Computed values

r2SCAN-D4/SMD//B3LYP-D4 with no outer waters gives the aqueous conversion of [Cd(C3H2O4)(H2O)6] (distorted capped trigonal prismatic, singlet, ligand bound by 1 carboxyl O) to [Cd(C3H2O4)(H2O)5] (octahedral, singlet, ligand bound by 1 carboxyl O) (balanced by liquid water; ligand, in any protonation state: malonate) (remark: not checked against measurements) a standard-state Gibbs free energy change (25 °C) of -5.0 kJ/mol.